When the gas-phase dissociative electron attachment e⁻ + MgCl(NHMe) → Mg(NHMe)⁻ + Cl is calculated with r2SCAN-D4//ωB97X-D3(BJ) (remark: not checked against measurements), the thermochemical onset at 0 K is 3.81 eV.
We ran B2GP-PLYP-D3(BJ)//ωB97X-D3(BJ) on the gas-phase dissociative electron attachment e⁻ + As(iPr)Cl2 → As(iPr)Cl⁻ + Cl (remark: not checked against measurements) and found that its thermochemical onset at 0 K is 2.01 eV.
We ran ωB97M-V//ωB97X-D3(BJ) on the gas-phase ion-pair formation e⁻ + WF5(OSiMe3) → WF4(OSiMe3)⁺ + F⁻ + e⁻ (remark: not checked against measurements) and found that its thermochemical onset at 0 K is 9.01 eV.
We ran B2GP-PLYP-D3(BJ)//ωB97X-D3(BJ) on the gas-phase dissociative electron attachment e⁻ + 1,4-C6H4F2 → C6H3F2 (SMILES Fc1[c]cc(F)cc1) + H⁻ (parent molecule: 1,4-difluorobenzene) (remark: not checked against measurements) and found that its thermochemical onset at 0 K is 4.40 eV.
When the reaction CH₂FCF₃(g) + e⁻ → CF₃CHF⁺(g) + H(g) + 2e⁻ (parent molecule: 1,1,1,2-tetrafluoroethane) is calculated with ωB97M-V//ωB97X-D3(BJ), the thermochemical onset at 0 K is 13.85 eV.
We ran ωB97M-V//ωB97X-D3(BJ) on the ionizing collision of an electron with a free MoH(CO)₄ molecule producing Mo(CO)₄ + H⁺ + 2e (remark: not checked against measurements) and found that its thermochemical onset at 0 K is 15.25 eV.
We ran ωB97M-V//ωB97X-D3(BJ) on the dissociative attachment process e + CH₂F → H⁻ + CHF in the gas phase (remark: not checked against measurements) and found that its thermochemical onset at 0 K is 3.22 eV.
When the gas-phase dissociative electron attachment e⁻ + SnMe3(OSiMe3) → SnMe3⁻ + OSiMe3 is calculated with ωB97M-V//ωB97X-D3(BJ) (remark: not checked against measurements), the thermochemical onset at 0 K is 2.78 eV.
When the gas-phase dissociative ionization e⁻ + ZnF(OH) → ZnF + OH⁺ + 2 e⁻ is calculated with B2GP-PLYP-D3(BJ)//ωB97X-D3(BJ) (remark: not checked against measurements), the thermochemical onset at 0 K is 17.03 eV.
When the gas-phase dissociative electron attachment e⁻ + MoMeF4 → MoF4⁻ + CH3 is calculated with B2GP-PLYP-D3(BJ)//ωB97X-D3(BJ) (remark: not checked against measurements), the thermochemical onset at 0 K is -0.55 eV.
We ran CCSD(T)//ωB97X-D3(BJ) on the gas-phase dissociative electron attachment e⁻ + InMe2(CF3) → InMe2⁻ + CF3 (remark: not checked against measurements) and found that its thermochemical onset at 0 K is 1.53 eV.
When the gas-phase dissociative ionization e⁻ + OsMe2 → OsMe⁺ + CH3 + 2 e⁻ is calculated with B2GP-PLYP-D3(BJ)//ωB97X-D3(BJ) (remark: not checked against measurements), the thermochemical onset at 0 K is 10.53 eV.
We ran PBE0-D3(BJ)//ωB97X-D3(BJ) on the gas-phase dissociative electron attachment e⁻ + GeCl2Br → GeCl2⁻ + Br (remark: not checked against measurements) and found that its thermochemical onset at 0 K is 0.03 eV.
We ran r2SCAN-D4//ωB97X-D3(BJ) on the gas-phase dissociative electron attachment e⁻ + Pd(acac)2 → Pd(acac) + acac⁻ (acac: acetylacetonato) (remark: not checked against measurements) and found that its thermochemical onset at 0 K is 1.09 eV.
When the gas-phase dissociative electron attachment e⁻ + AlMeI2 → AlI2⁻ + CH3 is calculated with r2SCAN-D4//ωB97X-D3(BJ) (remark: not checked against measurements), the thermochemical onset at 0 K is 0.71 eV.
When the gas-phase ion-pair formation e⁻ + Si(SiMe3)F2 → Si(SiMe3)F⁺ + F⁻ + e⁻ is calculated with CCSD(T)//ωB97X-D3(BJ) (remark: not checked against measurements), the thermochemical onset at 0 K is 9.61 eV.